DFT results

compound, system, functional, remark, result
otherwise hydrogen-covered 4H-SiC(000-1), "reaction C2H4(g) → C2H4* (addition to dangling bonds; one C atom bonds to the bare site) at a bare C atom, neighbouring C atom carrying H, lateral cell area 0.98 nm²", ωB97M-V//r2SCAN+rVV10 with a CCSD(T) cluster correction, not checked against measurements, adsorption energy before reaction (negative if bound) -0.22 eV; reaction energy (from the separated reactants to the product) -0.91 eV
bare GaAs(001)c(4×4)α slab, "reaction Zn(CH3)2(g) → ZnCH3* + CH3* (dissociative adsorption; ZnCH3 goes to the Ga atom and CH3 to the As atom) at the two atoms of one dimer (bare Ga and bare As), central dimer of the block, 1.28 nm² surface cell", r2SCAN+rVV10, not checked against measurements, adsorption energy before reaction (negative if bound) -0.47 eV; reaction energy (from the separated reactants to the product) -1.10 eV
"Si(110), with one H on each top Si atom", "etch step (*Si)(*SiH)2SiCl + HCl(g) → (*SiH)2SiCl2 + *SiH (HCl breaking the Si-Si back bond), 1.25 nm² cell", rev-vdW-DF2//r2SCAN+rVV10, not checked against measurements, adsorption energy before reaction (negative if bound) -0.18 eV; reaction energy (from the separated reactants to the product) -0.44 eV
α-cristobalite SiO2(101) with 4.9 ≡Si-OH per nm² (one OH per surface Si bearing it), "etch step (*CH2)2(*O)SiF + HCl(g) → (*CH2)(*O)SiClF + *CH3 (HCl breaking the Si-C back bond; CH2 in place of two of the site's O neighbours), surface unit cell of 1.63 nm²", ωB97M-V//r2SCAN+rVV10, not checked against measurements, "adsorption energy before reaction (negative if bound) -0.46 eV; reaction energy (from the separated reactants to the product) -0.01 eV; reaction energy (from the separated reactants to the product, at the best site found) -0.23 eV"
"Si0.5Ge0.5(100)-(2×1), with one F on each dimer atom", "etch step (*Ge)2GeF2 + F2(g) → (*Ge)GeF3 + *GeF (F2 breaking the Ge-Ge back bond; once the site has reacted with 1 F2), surface unit cell of 1.22 nm²", HSE06-D3(BJ)//r2SCAN+rVV10, not checked against measurements; one random arrangement of the alloy, "adsorption energy before reaction (negative if bound) 0.01 eV; reaction energy (from the separated reactants to the product) -5.75 eV; reaction energy (from the separated reactants to the product, at the best site found) -5.89 eV"
hydroxylated MgO(111) at a bridging OH density of 13.1 nm⁻², "reaction O-Mg(C5H5)* + H2O → O-Mg(OH)* + CpH (co-reactant's ligand exchange; following O-H* + MgCp2 → O-Mg(C5H5)* + CpH; the grafted Mg is bonded to one O and two OH of the surface), surface cell area 0.91 nm²", ωB97M-V//r2SCAN+rVV10, not checked against measurements, "adsorption energy before reaction (negative if bound) -0.70 eV; reaction energy (from the separated reactants to the separated products) 0.34 eV; reaction energy (from the separated reactants to the adsorbed products, before desorption) -0.03 eV; desorption energy of the gaseous product 0.37 eV"
clean (001) facet of m-HfO2, "etch step NF3(g) → F (on 2 Hf) + NF2 (on 1 Hf) (NF3 breaking its N-F bond), surface unit cell of 1.06 nm²", HSE06-D3(BJ)//r2SCAN+rVV10, "not checked against measurements; the surface is metastable, as it has a lower form", adsorption energy before reaction (negative if bound) -0.22 eV; reaction energy (from the separated reactants to the product) -1.15 eV
clean GaN (10-10) facet, "reaction GeH4(g) → GeH3* + H* (dissociative adsorption; GeH3 goes to the N atom and H to the Ga atom) at two bonded surface atoms (bare Ga and bare N), surface cell area 1.32 nm²", RPBE//r2SCAN+rVV10, not checked against measurements, "adsorption energy before reaction (negative if bound) 0.08 eV; reaction energy (from the separated reactants to the product) -1.15 eV; reaction energy (from the separated reactants to the product, at the best site found) -1.74 eV"
AlN(0001) with H background coverage around the reaction site, "reaction H2(g) + C2H5* → H* + C2H6(g) (exchange with a surface group; the molecule's H atom bonds to the surface group's C atom, and the rest of the molecule stays on the surface) at a surface Al atom, θ_H = 0.75 ML, neighbouring Al site occupied by H, cell area 1.00 nm²", ωB97M-V//r2SCAN+rVV10, not checked against measurements, "adsorption energy before reaction (negative if bound) -0.40 eV; reaction energy (from the separated reactants to the separated products) 0.18 eV; reaction energy (from the separated reactants to the adsorbed products, before desorption) -0.15 eV; desorption energy of the gaseous product 0.32 eV"
amorphous Al2O3 surface with an F coverage of 7.2 nm⁻², "ligand transfer F* + BCl3 → Cl* + BFCl2, which hands Cl to a top Al atom (originally bonded to 2 O and 2 F), surface unit cell of 1.11 nm²", HSE06-D3(BJ)//r2SCAN+rVV10, "not checked against measurements; one patch of a glass that a learned potential made; the surface is metastable, as it has a lower form", "adsorption energy before reaction (negative if bound) -0.59 eV; reaction energy (from the separated reactants to the separated products) -0.42 eV; reaction energy (from the separated reactants to the adsorbed products, before desorption) -0.90 eV; desorption energy of the gaseous product 0.48 eV"
F-terminated wurtzite ZnO(10-10) with 11.9 F/nm², "ligand transfer F* + AlCl3 → Cl* + AlFCl2, which hands Cl to a top Zn atom (originally bonded to 4 F and 1 O), surface unit cell of 1.34 nm²", rev-vdW-DF2//r2SCAN+rVV10, "not checked against measurements; a ligand has nearly transferred in the adsorbed state; the surface is metastable, as it has a lower form", adsorption energy before reaction (negative if bound) -1.61 eV
"fluorinated bixbyite In2O3(111), with 3.4 F per nm²", "ligand transfer F* + Si(CH3)3(NMe2) → NMe2* + SiF(CH3)3, which hands NMe2 to a top In atom (originally bonded to 3 O and 3 F), 1.78 nm² cell", rev-vdW-DF2//r2SCAN+rVV10, not checked against measurements, "adsorption energy before reaction (negative if bound) -0.82 eV; reaction energy (from the separated reactants to the adsorbed products, before desorption) 0.42 eV; reaction energy (from the separated reactants to the separated products, in the surface's lowest form found) -0.31 eV"
"fluorinated rutile SnO2(110), with 4.7 terminal F and 4.7 bridging F per nm²", "etch step *SnF + HF(g) → *SnF-F + H (on 1 O) (HF splitting its H-F bond), 1.29 nm² cell", RPBE//r2SCAN+rVV10, not checked against measurements; sensitive to the slab's thickness, adsorption energy before reaction (negative if bound) 0.01 eV; reaction energy (from the separated reactants to the product) 1.92 eV
bare TiN(100), "reaction ZnEt2 → ZnEt* + Et* (dissociative adsorption), 1.16 nm² cell", RPBE//r2SCAN+rVV10, not checked against measurements, adsorption energy before reaction (negative if bound) 0.35 eV; reaction energy (from the separated reactants to the product) 1.14 eV
InF3 (01-12) surface, "ligand transfer F* + SiCl2(CH3)2 → Cl* + SiFCl(CH3)2, which hands Cl to a top In atom (originally bonded to 6 F), surface unit cell of 1.17 nm²", r2SCAN+rVV10, not checked against measurements, "adsorption energy before reaction (negative if bound) -0.52 eV; reaction energy (from the separated reactants to the separated products) -0.79 eV; reaction energy (from the separated reactants to the adsorbed products, before desorption) -1.22 eV; desorption energy of the gaseous product 0.44 eV"
bare Ru(0001) surface, "reaction Ru(EtCp)2 → C14H17Ru* + H* (dissociative adsorption), surface cell area 1.01 nm²", RPBE//r2SCAN+rVV10, not checked against measurements, "adsorption energy before reaction (negative if bound) 0.78 eV; reaction energy (from the separated reactants to the product) 1.21 eV; reaction energy (from the separated reactants to the product, at the best site found) 1.06 eV"